Computed values

ωB97M-V/SMD//B3LYP-D4 gives the formation of CH3COOH and SiH2(GeH3)(OGeH3) from CH3C(O)OOH and SiH2(GeH3)2 in aqueous solution (in pure water, 1 M undissociated molecules, continuum solvation only) (remark: checked against only a few measurements) a change in Gibbs energy on reaction at 25 °C of -421.6 kJ mol⁻¹ and an electronic reaction energy of -426.3 kJ mol⁻¹.
r²SCAN-D4/SMD//B3LYP-D4 predicts that the aqueous reaction CH3C(O)OOH + SiF3(GeH3) → CH3COOH + SiF3(OGeH3) (undissociated molecules at 1 mol/L in pure water, no explicit solvent) (remark: checked against only a few measurements) has a change in Gibbs energy on reaction at 25 °C of -455.8 kJ mol⁻¹.
LC-ωPBE-D3(BJ)/SMD//B3LYP-D4 gives the formation of CH3COOH and GeHF(OH)(SiH3) from CH3C(O)OOH and GeH2F(SiH3) in aqueous solution (in pure water, 1 M undissociated molecules, continuum solvation only) (remark: checked against only a few measurements) a change in Gibbs energy on reaction at 25 °C of -382.5 kJ mol⁻¹.
PBE0-D3(BJ)/SMD//B3LYP-D4 gives the aqueous reaction CH3C(O)OOH + H8Si4 (SMILES [SiH2]1[SiH2][SiH2][SiH2]1) → CH3COOH + H8OSi4 (SMILES O1[SiH2][SiH2][SiH2][SiH2]1) (in pure water, 1 M undissociated molecules, continuum solvation only) (remark: checked against only a few measurements) a change in Gibbs energy on reaction at 25 °C of -494.6 kJ mol⁻¹.
LC-ωPBE-D3(BJ)/SMD//B3LYP-D4 gives the formation of HCl and SiHCl(SiH3)2 from Cl2 and SiH2(SiH3)2 in aqueous solution (in pure water, 1 M undissociated molecules, continuum solvation only) (remark: checked against only a few measurements) a change in Gibbs energy on reaction at 25 °C of -276.9 kJ mol⁻¹.
ωB97M-V/C-PCM//B3LYP-D4 predicts that the formation of SiF4 and SiH3(NH2) from HF and SiF3(NHSiH3) in aqueous solution (in pure water, 1 M undissociated molecules, continuum solvation only) (remark: checked against only a few measurements) has a change in Gibbs energy on reaction at 25 °C of -45.2 kJ mol⁻¹.
LC-ωPBE-D3(BJ)/SMD//B3LYP-D4 gives the formation of H2O and Ge(OH)(GeH3)(SiH3)(OSiH3) from H2O2 and Ge(OH)(GeH3)(SiH3)2 in aqueous solution (in pure water, 1 M undissociated molecules, continuum solvation only) (remark: checked against only a few measurements) a change in Gibbs energy on reaction at 25 °C of -436.0 kJ mol⁻¹.
LC-ωPBE-D3(BJ)/SMD//B3LYP-D4 gives the aqueous reaction HF + Ge(OH)3(SnH3) → GeF(OH)3 + SnH4 (undissociated molecules at 1 mol/L in pure water, no explicit solvent) (remark: checked against only a few measurements; the continuum hydrates HF too weakly) a change in Gibbs energy on reaction at 25 °C of -19.7 kJ mol⁻¹.
ωB97M-V/SMD//B3LYP-D4 predicts that the formation of CH3COOH and GeHF2(OSiH3) from CH3C(O)OOH and GeHF2(SiH3) in aqueous solution (in pure water, 1 M undissociated molecules, continuum solvation only) (remark: checked against only a few measurements) has a change in Gibbs energy on reaction at 25 °C of -444.5 kJ mol⁻¹ and an electronic reaction energy of -452.0 kJ mol⁻¹.
PBE0-D3(BJ)/SMD//B3LYP-D4 predicts that the aqueous reaction Si(NH2)3(NHBH2) + H3PO4 → BH2(NH2) + Si(NH2)3(OP(O)(OH)2) (undissociated molecules at 1 mol/L in pure water, no explicit solvent) (remark: checked against only a few measurements) has a change in Gibbs energy on reaction at 25 °C of -94.7 kJ mol⁻¹.
ωB97M-V/C-PCM//B3LYP-D4 predicts that the transformation of Zr(OH)3(NHZr(OH)3) into Zr(OH)3(OOH) and Zr(OH)3(NH2) by reaction with H2O2 under aqueous conditions (in pure water, 1 M undissociated molecules, continuum solvation only) (remark: checked against only a few measurements) has a change in Gibbs energy on reaction at 25 °C of -86.3 kJ mol⁻¹.
ωB97M-V/SMD//B3LYP-D4 gives the reaction between H2O2 and Y(OH)2(OSi(OH)3)(H2O) in water yielding Y(OH)2(OOH)(H2O) and Si(OH)4 (in pure water, 1 M undissociated molecules, continuum solvation only) (remark: checked against only a few measurements) a change in Gibbs energy on reaction at 25 °C of 9.6 kJ mol⁻¹ and an electronic reaction energy of 22.8 kJ mol⁻¹.
r²SCAN-D4/SMD//B3LYP-D4 predicts that the formation of NH3 and SiF(OH)(NH2)2 from SiF(NH2)3 and H2O in aqueous solution (in pure water, 1 M undissociated molecules, continuum solvation only) (remark: checked against only a few measurements) has a change in Gibbs energy on reaction at 25 °C of -50.7 kJ mol⁻¹.
PBE0-D3(BJ)/SMD//B3LYP-D4 predicts that the formation of HCl and GeH2(SiH3)(OSiH3) from HOCl and GeH2(SiH3)2 in aqueous solution (in pure water, 1 M undissociated molecules, continuum solvation only) (remark: checked against only a few measurements) has a change in Gibbs energy on reaction at 25 °C of -313.6 kJ mol⁻¹.
ωB97M-V/C-PCM//B3LYP-D4 predicts that the aqueous-phase reaction with reactants H2SO4 + Mo(O)2(OH)(OMo(O)2(OH)) and products S(O)2(OH)(OMo(O)2(OH)) + Mo(O)2(OH)2 (in pure water, 1 M undissociated molecules, continuum solvation only) (remark: checked against only a few measurements) has a change in Gibbs energy on reaction at 25 °C of 20.1 kJ mol⁻¹.
ωB97M-V/C-PCM//B3LYP-D4 gives the formation of SiH3(NH2) and Si(OH)(NH2)2(OSiH3) from Si(NH2)2(OSiH3)(NHSiH3) and H2O in aqueous solution (in pure water, 1 M undissociated molecules, continuum solvation only) (remark: checked against only a few measurements) a change in Gibbs energy on reaction at 25 °C of -39.9 kJ mol⁻¹.